Computed values

ωB97X-D3(BJ) gives the gas-phase ligand-exchange reaction InF<sub>3</sub> + BH<sub>3</sub> → InHF<sub>2</sub> + BH<sub>2</sub>F a ΔS<sub>rxn</sub> at 298 K and 1 bar of 17.1 J/(mol K) and a ΣZPE(products) − ΣZPE(reactants) of 1.7 kJ mol⁻¹.
ωB97X-D3(BJ) gives the gas-phase abstraction Rh(EtCp)(chd) + H → Rh(cyclo[C(CH2CH2)CHCHCHCH])(chd) + H2 (chd: 1,3-cyclohexadiene) a ΔS<sub>rxn</sub> at 298 K and 1 bar of 23.8 J/(mol K) and a ΣZPE(products) − ΣZPE(reactants) of -13.4 kJ mol⁻¹.
ωB97X-D3(BJ) gives the gas-phase ligand exchange NbF5 + Al(CH3)3 → Nb(CH3)F4 + Al(CH3)2F a ΔS<sub>rxn</sub> at 298 K and 1 bar of 18.9 J/(mol K) and a ΣZPE(products) − ΣZPE(reactants) of 1.4 kJ mol⁻¹.
ωB97X-D3(BJ) predicts that the gas-phase protolysis Ru(EtCp)2 + HI → Ru(EtCp)I + EtCpH (EtCpH: 1-ethylcyclopentadiene) has a ΔS<sub>rxn</sub> at 298 K and 1 bar of 76.9 J/(mol K) and a ΣZPE(products) − ΣZPE(reactants) of 8.4 kJ mol⁻¹.
ωB97X-D3(BJ) predicts that the homogeneous gas-phase protolytic reaction between MoF<sub>5</sub> and HI producing MoF<sub>4</sub>I and HF has a ΔS<sub>rxn</sub> at 298 K and 1 bar of -10.4 J/(mol K) and a ΣZPE(products) − ΣZPE(reactants) of 7.4 kJ mol⁻¹.
ωB97X-D3(BJ) predicts that the gas-phase abstraction Ru(EtCp)(dmpd) + CH3 → Ru(cyclo[C(CHCH3)CHCHCHCH])(dmpd) + CH4 (dmpd: 2,4-dimethylpentadienyl) has a ΔS<sub>rxn</sub> at 298 K and 1 bar of 8.9 J/(mol K) and a ΣZPE(products) − ΣZPE(reactants) of 1.4 kJ mol⁻¹.
ωB97X-D3(BJ) predicts that the gas-phase protolysis Ni(CH2CHCH2)Cp + N2H4 → Ni(CH2CHCH2)(NH2NH) + CpH has a ΔS<sub>rxn</sub> at 298 K and 1 bar of 6.3 J/(mol K) and a ΣZPE(products) − ΣZPE(reactants) of -1.9 kJ mol⁻¹.
ωB97X-D3(BJ) predicts that the gas-phase reaction HN(CH3)2 + cyclo[OSiH2OSiH2OSiH2] → CH3N(CH3)SiH2OSiH2OSiH2OH (second reactant: a molecular model of a siloxane ring of three Si; surface modeled: silica) has a ΔS<sub>rxn</sub> at 298 K and 1 bar of -141.6 J/(mol K) and a ΣZPE(products) − ΣZPE(reactants) of 1.5 kJ mol⁻¹.
ωB97X-D3(BJ) predicts that the gas-phase addition MoO2Cl2 + H2 → Mo(OH)2Cl2 has a ΔS<sub>rxn</sub> at 298 K and 1 bar of -87.1 J/(mol K) and a ΣZPE(products) − ΣZPE(reactants) of 25.1 kJ mol⁻¹.
ωB97X-D3(BJ) gives the gas-phase reaction of WCl<sub>6</sub> with HN(CH<sub>3</sub>)<sub>2</sub> to form W(N(CH<sub>3</sub>)<sub>2</sub>)Cl<sub>5</sub> by proton transfer and HCl elimination a ΔS<sub>rxn</sub> at 298 K and 1 bar of 5.0 J/(mol K) and a ΣZPE(products) − ΣZPE(reactants) of -11.6 kJ mol⁻¹.
ωB97X-D3(BJ) (ωB97X-V for some structures) gives NH<sub>3</sub> oxidative addition to [Ru(dmbd)(CO)<sub>2</sub>] forming [RuH(dmbd)(NH<sub>2</sub>)(CO)<sub>2</sub>] in the gas phase (dmbd: 2,3-dimethylbutadiene) (remark: a species has a lower, rearranged form) a ΔS<sub>rxn</sub> at 298 K and 1 bar of -147.1 J/(mol K) and a ΣZPE(products) − ΣZPE(reactants) of 0.7 kJ mol⁻¹.
ωB97X-D3(BJ) predicts that the gas-phase ligand-exchange reaction Ti(CH<sub>3</sub>)Cl<sub>3</sub> + Al(CH<sub>3</sub>)<sub>3</sub> → Ti(CH<sub>3</sub>)<sub>2</sub>Cl<sub>2</sub> + Al(CH<sub>3</sub>)<sub>2</sub>Cl has a ΔS<sub>rxn</sub> at 298 K and 1 bar of 16.2 J/(mol K) and a ΣZPE(products) − ΣZPE(reactants) of -1.9 kJ mol⁻¹.
ωB97X-D3(BJ) gives the gas-phase ligand exchange Ir(acac)(CO)2 + AlH3 → IrH(CO)2 + AlH2(acac) (acac: acetylacetonate) a ΔS<sub>rxn</sub> at 298 K and 1 bar of 40.9 J/(mol K) and a ΣZPE(products) − ΣZPE(reactants) of 5.7 kJ mol⁻¹.
ωB97X-D3(BJ) gives the gas-phase reaction MoO2Br2 + Si(OH)2(OSiH3)2 → MoO2(OSi(OH)(OSiH3)2)Br + HBr (second reactant: a molecular model of a geminal silanol; surface modeled: silica) a ΔS<sub>rxn</sub> at 298 K and 1 bar of -44.1 J/(mol K) and a ΣZPE(products) − ΣZPE(reactants) of -9.3 kJ mol⁻¹.
ωB97X-D3(BJ) gives the insertion channel of the gas-phase SiH<sub>2</sub> + MoO<sub>2</sub>Cl<sub>2</sub> reaction leading to MoO<sub>2</sub>(SiH<sub>2</sub>Cl)Cl (remark: a species has a lower, rearranged form) a ΔS<sub>rxn</sub> at 298 K and 1 bar of -139.3 J/(mol K) and a ΣZPE(products) − ΣZPE(reactants) of 15.2 kJ mol⁻¹.
ωB97X-D3(BJ) gives the gas-phase abstraction Ru(cymene)(chd) + H → Ru(cyclo[C(CH(CH2)(CH3))CHCHC(CH3)CHCH])(chd) + H2 (chd: 1,3-cyclohexadiene, cymene: p-cymene) a ΔS<sub>rxn</sub> at 298 K and 1 bar of 25.4 J/(mol K) and a ΣZPE(products) − ΣZPE(reactants) of -13.1 kJ mol⁻¹.